Calculated properties

compound, symmetry, case, method, remark, result
"amorphous multicomponent oxide with In, Ga and Zn cations in a mole ratio of 1:1:4", -, "O atom (bonded to 1 Ga and 3 Zn; 3.97 Å from the defect) at interstitial H (charge +1; as a hydroxyl; nearest metals Zn at 2.3 Å, Zn at 2.4 Å, Zn at 2.4 Å, In at 2.5 Å and Zn at 2.6 Å)", LAK on r2SCAN geometries, such values missed their lab check; a learned potential made the glass; includes a lasting rearrangement of the glass, quadrupole coupling C_Q of ¹⁷O 1.95 MHz
"Sb-doped SnO2 (P42/mnm, 6.25% of Sn sites substituted, 1.7×10²¹ cm⁻³)", -, "neutral dopants in a periodic supercell, undoped r2SCAN lattice parameters, without SOC", TASK on r2SCAN geometries, the same calculation in HSE06 missed its lab check, theoretical change in the band gap on doping (between the host-like band edges) -0.253 eV
bare W(110), -, "trichloro(cyclopentadienyl)hafnium adsorbed on a full inhibitor layer of acetylacetone (enol) (bound by Hacac → C5H7O2* + ½ H2; 2.7 per nm²), 1.48 nm² cell", optB88-vdW//r2SCAN+rVV10, not checked against measurements, molecular adsorption energy (negative if bound) -0.67 eV
polar o-ZrO2 with 12.5% of the cations replaced by Y and 3.12% of the O sites left vacant as compensation, -, "cell and ions relaxed to zero stress, single Zr28Y4O62 SQS cell, single-domain state, 1 along the long axis, 3 along P measured from the fluorite phase", DFT-r2SCAN, not checked against measurements; a more distorted form of the stress-free polar phase is lower, elastic constant C44 70 GPa; elastic constant C55 64 GPa; elastic constant C66 96 GPa
c-Si, -, "In_Si-C_i pair, charge 0, spin 1/2, about Cs symmetry, nucleus: Si with 4 Si at 2.32 to 2.36 Å, 3.36 Å from the atom with the most spin, mean of 2 alike", r2SCAN on HSE06 geometries, sensitive to the k-mesh; the isotropic part lacks core polarization, isotropic ²⁹Si hyperfine coupling a -49.5 MHz; axial ²⁹Si hyperfine coupling b (A∥ = a + 2b) -5.58 MHz
monolayer Bi2Se3 on a polar monolayer of α-In2Se3, -, "1×1 on 1×1 cells, the polar layer strained to fit, the polar layer's dipole towards Bi2Se3, which lies on its fourfold side", r2SCAN+rVV10, not checked against measurements, valence band maximum relative to the vacuum above (at 0.36 of the way from Γ to M) -5.534 eV; share of the valence band maximum on layer 1 from the bottom 100 %; share of the valence band maximum on layer 2 from the bottom 0.00 %; conduction band minimum relative to the vacuum above (at Γ) -5.014 eV; share of the conduction band minimum on layer 1 from the bottom 5 %; share of the conduction band minimum on layer 2 from the bottom 95 %
diamond-cubic Ge, Fd-3m, "Rh on Ge's site, charge -1, no free-carrier scattering, 1e20 defects/cm³, 300 K, relaxation-time approximation", r2SCAN + T-matrix and Boltzmann transport, "this method missed its lab check on dopants that give free carriers; rough, as its electronic state depends on the k-points", phonon frequency (below which 50% of the heat is carried) 2.3 THz; phonon mean free path (below which 50% of the heat is carried) 68 nm
Na + Xe system (two neutral atoms in free space), -, minimum-energy electronic state among those found, scalar-relativistic r2SCAN, -, highest occupied orbital energy (2 Å apart) -2.55 eV; highest occupied orbital energy (2.2 Å apart) -2.55 eV; highest occupied orbital energy (2.4 Å apart) -2.57 eV; highest occupied orbital energy (2.6 Å apart) -2.61 eV; highest occupied orbital energy (2.8 Å apart) -2.67 eV; highest occupied orbital energy (3 Å apart) -2.74 eV
the reaction MoOI* → MoO* + I* on Mo(111), -, -, harmonic transition-state theory on optB88-vdW//rev-vdW-DF2, the same calculation in rev-vdW-DF2 missed its lab check on barriers, "log10 of the forward rate constant in s⁻¹ (200 °C) 6.6; log10 of the forward rate constant in s⁻¹ (300 °C) 7.5; log10 of the forward rate constant in s⁻¹ (400 °C) 8.2; log10 of the backward rate constant in s⁻¹ (300 °C, per site at unit coverages) 6.8"
anosovite-type Ta3N5, -, "S_N center, 8f Wyckoff site, 3 Ta neighbours, mean distance 2.01 Å", DFT-HSE06, -, "distance from the S atom to its nearest neighbour, Ta (charge +1) 2.36 Å; displacement of the S atom from the lattice site (charge +1) 0.80 Å"
free-standing (010)-cut slab of Pbca TiO2 (brookite) containing 2 layers of metal atoms, -, "indices in the a, b, c = 9.2, 5.4, 5.1 Å setting, adsorbate-free", r2SCAN+rVV10, "not checked against measurements; the film left that phase as it relaxed, and what it became depends on the search", "effective coordination number in cation layer 1 (counted from the surface, mean of both faces) 4.6"
a-InGaZnO4 (cooling rate 3 K/ps), -, "Ga atom (neighbours O at 1.82, 1.83, 1.84 and 1.86 Å; nearest metal Ga at 3.04 Å; 2.51 Å from the defect) at interstitial H (charge 0; as H on metal; nearest metals Zn at 1.7 Å, In at 2.4 Å, Ga at 2.5 Å, Ga at 2.6 Å and In at 3.0 Å)", LAK on r2SCAN geometries, a learned potential made the glass; the isotropic part lacks core polarization; this form is never the stable one in HSE06, isotropic ⁶⁹Ga hyperfine coupling -24.9 MHz; principal ⁶⁹Ga hyperfine value (smallest in size) -24.5 MHz; principal ⁶⁹Ga hyperfine value (middle in size) -25.1 MHz; principal ⁶⁹Ga hyperfine value (largest in size) -25.1 MHz